crystal & symmetry & system & functional & remark & result \\
\hline
Ba$_{4}$PdP$_{2}$ (barium palladium phosphide) & I$\bar{4}$2d & - & r²SCAN+rVV10 and r²SCAN & signs depend on the cell's orientation & piezoelectric strain coefficient (d14) -5.3 pC/N; piezoelectric strain coefficient (d36) 19.4 pC/N \\
GaAsO$_{4}$ & C222$_{1}$ & holes in the valence band & r²SCAN + SOC & The holes are so heavy that they may hop rather than move in bands, which the calculation assumes & highest power factor over relaxation time (300 K) 13 ×10¹⁰ W/(m K² s); highest power factor over relaxation time (600 K) 14 ×10¹⁰ W/(m K² s); highest power factor over relaxation time (900 K) 14 ×10¹⁰ W/(m K² s) \\
CaZr(AsO$_{4}$)$_{2}$ & I$\bar{4}$m2 & 600 K & DFT (r2SCAN) & - & lattice thermal conductivity (a) 3.8 W/(m K); lattice thermal conductivity (b) 3.8 W/(m K); lattice thermal conductivity (c) 5.7 W/(m K) \\
RbNbO3 & P-1 & electrons & r²SCAN + SOC & The electrons are so heavy that they may hop rather than move in bands, which the calculation assumes & Seebeck coefficient at 600 K (doping 1e+18 per cm³) -760 μV/K; Seebeck coefficient at 600 K (doping 1e+19 per cm³) -562 μV/K; Seebeck coefficient at 600 K (doping 1e+20 per cm³) -364 μV/K; Seebeck coefficient at 600 K (doping 1e+21 per cm³) -171 μV/K \\
MgZn$_{2}$TeO$_{6}$ & C2/c & 300 K & DFT (r2SCAN) & - & lattice thermal conductivity (a) 4.2 W/(m K); lattice thermal conductivity (b) 4.6 W/(m K); lattice thermal conductivity (c) 3.0 W/(m K) \\
buetschliite-type K$_{2}$Mn(SeO$_{3}$)$_{2}$ & - & 300 K & r²SCAN+U & - & lattice thermal conductivity (a) 1.7 W/(m K); lattice thermal conductivity (b) 1.7 W/(m K); lattice thermal conductivity (c) 0.91 W/(m K) \\
Hf-Ni compound Hf$_{2}$Ni & I4/mcm & - & DFT (r2SCAN) & - & rms displacement at 298 K (Hf, c) 0.079 Å; rms displacement at 298 K (Hf, perpendicular to c) 0.086 Å; rms displacement at 298 K (Ni, c) 0.081 Å; rms displacement at 298 K (Ni, perpendicular to c) 0.088 Å \\
SrNb$_{2}$O$_{4}$ (strontium niobium oxide) & Pbcm & 300 K & DFT (r2SCAN) & - & median free path (heat carriers) 35 nm; median speed (heat carriers) 3.6 km/s; median lifetime (heat carriers) 11 ps \\
LiSbF$_{4}$ & P2$_{1}$3 & - & DFT (r2SCAN) & - & calculated band gap 5.80 eV \\
inverse perovskite Sr$_{3}$GeO & Pnma & - & r²SCAN+rVV10 & - & mean on site force constant (Sr) 82 N/m; mean on site force constant (Ge) 58 N/m; mean on site force constant (O) 91 N/m \\
Sr$_{3}$ZnTa$_{2}$O$_{9}$ (strontium zinc tantalum oxide) & P$\bar{3}$m1 & - & DFT (r2SCAN) & has imaginary modes & electronic permittivity 4.20; refractive index 2.05; birefringence 0.016; reflectance below the gap 0.119; electronic polarisability 23.9 Å³ per formula unit; highest polar longitudinal frequency 875 cm-1 \\
HgCo(SCN)$_{4}$ & I$\bar{4}$ & - & DFT (r2SCAN) & - & highest phonon frequency 2198 cm-1; highest longitudinal phonon frequency at gamma 2193 cm-1; mean phonon frequency 464 cm-1; Debye temperature of the mean phonon frequency 891 K; widest phonon gap 1318 cm-1; zero point energy 86.4 meV/atom \\